PBEsol at r2SCAN's lattice predicts that a C self-interstitial in 3C-carborundum (3C polytype, charge +1, D2 but nearly D2d symmetry) has a C–C bond length at the defect of 1.321 Å.